Simulation summary

## MgGe2SnO5 (P3m1)
optB88-vdW results
remark: doubtful: it includes the strain energy of another functional's geometry
E_f: -1.54 eV per atom

## ordered In0.25Ga0.75S (P3m1)
PBE+D3(BJ) results
E_f: -0.67 eV per atom

## ordered Ga0.5Al0.5As0.5Sb0.5 (R3m)
DFT (PBEsol) results
E_f: -0.18 eV per atom

## AgNaSe (Pnma)
DFT (PBEsol) results
remark: doubtful: it includes the strain energy of another functional's geometry
E_f: -0.58 eV per atom

## Sr3ZnPtO6 (R-3c)
MACE-MPA-0 (machine-learned potential) results
E_f: -2.15 eV per atom

## Ge2Y2Te5 (P-3m1)
r²SCAN+rVV10 results
remark: doubtful: it includes the strain energy of another functional's geometry
E_f: -0.88 eV per atom

## ordered InP0.25As0.75 (Amm2)
r2SCAN meta-GGA results
E_f: -0.38 eV per atom

## MnPtNi2 (R-3m)
r2SCAN meta-GGA results
remark: not the ground state; doubtful: it includes the strain energy of another functional's geometry
E_f: -0.08 eV per atom